At the r²SCAN on r²SCAN+rVV10 geometries level, an unsupported 8-cation-layer ZrO2 (110) slab cleaved from the cubic Fm-3m phase (H2O adsorbed on both faces, 3 per 36 Å² on each) (remark: not checked against measurements; the film left that phase as it relaxed, and what it became depends on the search; some molecules are loosely bound and turn easily; sensitive to the arrangement of H) shows a magnitude of the difference between its faces' vacuum levels of 0.00 eV.